First-principles data

r2SCAN+rVV10 predicts that K₂HoErTe₄ (No. 10) has an effective electron mass in the b direction of 0.40 m₀, an electron effective mass m_e* at 2° from a of 0.41 m₀ and an electron m* at 2° relative to the a–b plane normal of 0.74 m₀.

r2SCAN gives SrFe₂OS₂ (No. 59) an electron effective mass along the c axis of 4.7 m₀, an electron mass parallel to the a-axis of 4.8 m₀ and an effective electron mass in the b direction of 16 m₀.